DFT results

Crystal	Case	Theory	Remark	Result
Co(iPr-amd)2 adsorbed on Co/Si-terminated CoSi(100)	iPr-amd: N,N'-diisopropylacetamidinate	detailed balance with unit sticking on optB88-vdW//rev-vdW-DF2	the same calculation in rev-vdW-DF2 missed its lab check on binding energies; close to its periodic image, so may depend on the cell's size	log10(k_des/s⁻¹) at 200 °C -23.6; log10(k_des/s⁻¹) at 300 °C -15.5; log10(k_des/s⁻¹) at 400 °C -9.8
ionizing electron–RuCl(NH2) collision producing RuCl + NH2⁺ + 2e in the gas phase	-	PBE0-D3(BJ)//ωB97X-D3(BJ)	not checked against measurements	thermodynamic threshold (T = 0 K) 14.15 eV
hexagonal AlN (layered, sheets fixed flat) with an average Y cation-site occupancy of 8.33% and the dopants limited to every second layer perpendicular to c	stress-free, Al44Y4N48 cell	HSE06 on r²SCAN+rVV10 geometries	not checked against measurements	E_VBM − E_VBM(wurtzite), aligned at the anions 1.19 eV; conduction band minimum relative to that of the wurtzite phase, anion-aligned 0.13 eV
CH3I* dissociation to CH3* + I* on Si-terminated IrSi(011) (cell axes ordered b < a < c)	-	harmonic transition-state theory on RPBE//rev-vdW-DF2	-	log10 of the forward rate constant in s⁻¹ at 200 °C 5.4; log10 of the forward rate constant in s⁻¹ at 300 °C 6.6; log10 of the forward rate constant in s⁻¹ at 400 °C 7.5; log10 of the backward rate constant in site⁻¹ s⁻¹ at 300 °C and unit coverages -8.7; log10 of the reactive uptake coefficient per gas-surface collision at T = 300 °C -9.1